{"formula": "SiCl₄ + Al(CH₃)₃ → SiCl₃CH₃ + Al(CH₃)₂Cl (gas-phase ligand exchange)", "xc": "CCSD(T)//ωB97X-D3(BJ)", "remark": "not checked against measurements", "reaction enthalpy at 298 K [kJ/mol]": -105.3}
{"formula": "the gas-phase protolysis MoF5 + HI → MoF4I + HF", "xc": "PW6B95-D3(BJ)//ωB97X-D3(BJ)", "remark": "the same calculation in ωB97M-V missed its lab check on transition metals' reaction enthalpies", "reaction enthalpy at 298 K [kJ/mol]": -14.4}